DFT results

According to r²SCAN+rVV10, Al3As2Sb (P6_3mc) has a calculated electronic band gap of 1.1 eV. According to r²SCAN, a S-on-O substitution (site 2 of 3) in Ru2O5 (ruthenium oxide) (C2/c) (on 1 of 20 sublattice sites) has a substitutional energy of 1.3 eV. At the r²SCAN+D3(BJ) level, an ultrathin sheet of HfSTe (Pm) (2 monolayers) shows a cleaving energy of 0.3 J/m². At the PET-OMat-S (machine-learned potential) level, ZnIn2SeS3 (Cm) shows an E_f of -0.6 eV per atom. According to PBEsol, the (11-20) surface plane of Zr2O (zirconium oxide) (P-3m1) (thickness t = 4.9 Å) has a work function of 3.1 eV. At the r²SCAN level, a thin film exposing the (110) face of Ni2AgSi (nickel silver silicide) (around 8 Å in thickness, indices relative to the ordered structure's axes, outermost Ag exchanged for Au) shows an electronic DOS in a window of about ±0.2 eV centered on the Fermi energy of 0.464 states/eV per atom. At the rVV10 level, neutral interstitial Ca in Ca3Cu2O4Br2 (I4/mmm) (33-atom simulation cell, with respect to the elemental phases) shows an E_form of -0.6 eV. According to HSE06, Cs2InBiI6 (Fm-3m) has an average volume per atom of 50 Å³/atom.